ωB97M-V//ωB97X-D3(BJ) run on gaseous RuO(CH3)Cp(CO) finished: ground-state spin multiplicity = 3
hybrid DFT (HSE06) run on monoclinic ZrO2 [P2_1/c, #14], substitutional N on the O site next to substitutional Si on the Zr site, charge 0, spin 1/2, on the O site with 4 Zr at a mean 2.21 Å, about C1 symmetry, nucleus: Si with 3 O at 1.65 to 1.70 Å and 1 N at 1.77 Å, part of the defect, 1.77 Å from the atom with the most spin (remark: this charge is never the stable one; the isotropic part lacks core polarization) finished: principal ²⁹Si hyperfine value (smallest in size) = 37.8 MHz, principal ²⁹Si hyperfine value (middle in size) = 39.0 MHz, principal ²⁹Si hyperfine value (largest in size) = 41.3 MHz
DFT (r2SCAN) run on cubic Al2Pt [Fm-3m, #225], C1 (fluorite) structure, fully relaxed tensile deformation in the [211] direction (remark: past the first instability in r2SCAN) finished: strain energy (at 7.5% tensile strain) = 33.4 meV/atom, strain energy (at 8.1% tensile strain) = 38.3 meV/atom, strain energy (at 8.8% tensile strain) = 43.2 meV/atom, strain energy (at 10% tensile strain) = 48.3 meV/atom
hybrid DFT (HSE06) run on ZrHfO4 [Pc, #7], substitutional La on the Hf site next to substitutional W on the Hf site, polar orthorhombic phase, Hf and Zr in alternate (001) planes, charge -1, spin 1, about C1 symmetry, nucleus: W with 7 O at 2.02 to 2.19 Å, part of the defect and with the most spin (remark: transition-metal guests' couplings missed their lab check; much of the isotropic part may be the PAW potential's error; the PAW potential made test molecules' isotropic parts too large; the orbital term is left out, and may be large; the isotropic part lacks core polarization; in a test radical the isotropic part was over 25% off the all-electron value) finished: isotropic ¹⁸³W hyperfine coupling a = -183 MHz
DD-PBE0 on HSE06 geometries run on BN [F-43m], C on N's site next to a vacancy of B, charge -1, spin 1/2, about Cs symmetry, nucleus: N with 3 B at 1.48 to 1.50 Å, 2.76 Å from the atom with the most spin finished: isotropic ¹⁴N hyperfine coupling a = -12.4 MHz, axial ¹⁴N hyperfine coupling b (A∥ = a + 2b) = -2.88 MHz, quadrupole coupling eQVzz/h of ¹⁴N = -2.45 MHz, net spin on the atom (in its Voronoi cell) = -0.046 electrons
r²SCAN-D4//ωB97X-D3(BJ) run on the gas-phase oxidative addition Pt(CH3)2(CO) + SiH2Cl2 → PtH(SiHCl2)(CH3)2(CO) (remark: the same calculation in ωB97M-V missed its lab check on transition metals' reaction enthalpies; the bond is only partly broken in the product) finished: reaction enthalpy at 298 K = -91.7 kJ/mol
DFT (r2SCAN) run on non-crystalline In-Ga oxide of metal composition In:Ga = 1:5, Ga atom (bonded to 4 O; 3.52 Å from the defect) at an O vacancy holding one H (charge -1; as H on metal; the missing O was bonded to 1 In and 2 Ga; nearest metals In at 1.9 Å, Ga at 2.0 Å, Ga at 2.8 Å, Ga at 3.5 Å and Ga at 3.6 Å) (remark: such values missed their lab check; a learned potential made the glass; it may ionize in a larger cell; metals trap two of the electrons, and in HSE06 such forms are almost never as stable as charge +1) finished: quadrupole coupling C_Q of ⁷¹Ga = 16.1 MHz, field-gradient asymmetry η = 0.80
DD-RSH-CAM run on cubic Al8SbAs7 [F-43m, #216], substitutional K on the Al site, ordered alloy, 16e, As×4 at 2.48 Å on average (remark: a less sure level) finished: transition level above valence band (0/-1) = 0.66 eV, transition level below conduction band (0/-1) = 1.12 eV